{"compound": "La3Cr2N6", "space_group": "I4/mmm, tetragonal", "method": "r2SCAN", "density [g/cm^3]": 6.77, "energy of cohesion [eV per atom]": 5.51, "DOS at the Fermi level [per eV per atom]": 0.37}
{"compound": "K2AuIn", "space_group": "Cmcm, orthorhombic", "method": "r2SCAN", "formation enthalpy [eV per atom]": -0.22}